Calculated properties

[DFT-PBEsol] SnGe3(110) surface [I-42d, No. 122], 10.4 Å layer with hydrogen surface passivation: ionization potential (IP) = 4.4 eV
[HISS] NiBa3O5 [I4/mcm, No. 140], sulfur-on-oxygen substitution (next to 6 Ba), 1 in every 20 substituted: net magnetic moment of the simulation cell (spin only) = 16 Bohr magnetons, largest on-site spin moment = 2.146 Bohr magnetons
[DFT-PBEsol] V8CrW3 [C2/m]: mean atomic volume = 14 Å³/atom
[DFT-r2SCAN] AlCuPt(110) surface [F-43m, No. 216], d_slab = 4.1 Å: surface energy = 1.3 J/m2
[HSE12] In2PAs(010) surface [Cm, No. 8], d_slab = 10.6 Å: computed minimum direct energy gap = 1.755 eV
[SCAN0] Ga6In2N7As [P3m1, No. 156], neutral nitrogen monovacancy (site 4 of 7), 48-atom host supercell: computed gap between the highest occupied and lowest unoccupied levels = 0.000 eV
[r2SCAN+SOC] AlAuS2 [C2/c, No. 15]: electron effective mass = 0.27 mₑ
[HISS] CoRuTiGe [F-43m, No. 216]: computed bandgap energy = 0.0 eV
[r2SCAN+D3(BJ)+SOC] Ga5InSr5 [P-6m2, No. 187], calcium-on-strontium substitution (5-fold site), 1 in every 15 substituted: N(E) within ~0.4 eV of EF = 0.501 states/eV per atom
[DFT-PBEsol] Sn3Au6Pd7 [P4/mmm, No. 123]: N(E) within ~0.4 eV of EF = 0.358 states/eV per atom
[DFT (LDA)] Al8P7As [Amm2, No. 38], neutral phosphorus monovacancy (site 2 of 5), 32-atom supercell, referenced to the pure elements (remark: doubtful: it includes the strain energy of another functional's geometry): energy of formation = 4.3 eV
[TASK] ScAsSe [Pnma, No. 62]: electron effective mass = 0.48 mₑ
[DFT-HSE06] PuGe3 [Pm-3m, No. 221], silicon-on-germanium substitution, 8.33% Si doping (remark: not the ground state; doubtful: the cells may be in different spin or electronic states, so their differences needn't come from the stated change): N(E) within ~0.4 eV of EF = 0.467 states/eV per atom, spin polarisation of the electronic states near the Fermi level = 12.58 %, net magnetic moment of the simulation cell (spin only) = 20.82 Bohr magnetons, largest on-site spin moment = 4.836 Bohr magnetons
[DFT-HSE06] Pd5Sc4Y(110) surface [P4/mmm, No. 123], d_slab = 9.4 Å (remark: doubtful: it includes the strain energy of another functional's geometry): surface energy = 1.2 J/m2
[DFT-r2SCAN] InRh3Mg2(110) surface [P4/mmm, No. 123], d_slab = 4.4 Å: avg. NN distance rNN = 2.654 Å, geometric slab thickness excluding atomic radii = 2.716 Å, shortest interatomic distance = 2.605 Å
[DFT-r2SCAN] Ni3TiSi4 [Pm, No. 6]: unit-cell parameter a = 5.582 Å, lattice parameter b = 2.939 Å, lattice constant c = 6.258 Å